θ-CuAl2 symmetric tilt grain boundary (101)[010] with substitutional Mg on Al sites, solute coverage of 1.08 nm⁻² by RPBE (remark: not checked against measurements; a lower structure of the clean boundary exists) → segregation energy at the most favorable site relative to the corresponding bulk CuAl2 site, negative if segregating -0.28 eV